First-principles data

Task: estimate the r2SCAN+U result for trigonal WTi2O6 (No. 162).
Answer: density ρ 6.49 g/cm^3 and decomposition energy (negative if stable) 56 meV per atom